DFT results

HfZrO4 (Pc), C on O's site next to Ta on Hf's site, polar orthorhombic phase, Hf and Zr in alternate (001) planes, charge -3, at a 4-fold site of O, C1 symmetry by r2SCAN → bond length r(C–Ta) in the defect centre 1.981 angstrom, net integrated spin magnetization 0 μ_B